DFT results

Compound & Theory & Valence band offset of MoS₂ with respect to Ca₄As₂O [eV] & Conduction band offset of MoS₂ with respect to Ca₄As₂O [eV] \\
\hline
P63/mmc MoS2(0001) on I4/mmm Ca4As2O(001) & r2SCAN+rVV10 with HSE06 band edges & -0.79 & -1.21 \\